[WC] TaVWRu in P4mm, No. 99, under uniaxial strain of -3% in the [110] direction: density of states within about 0.2 eV of the Fermi energy = 0.521 states/eV per atom, average Fermi velocity = 3.324 10⁵ m/s